| compound | symmetry | case | theory | calculated bandgap [eV] |
|---|---|---|---|---|
| Sn2ZrHfS8 | P3m1 | +1.6% equibiaxial strain in (0001) | PBE+D3(BJ) | 0.9 |
| InSbTe3 | - | 2D slab | AM05 | 0.3 |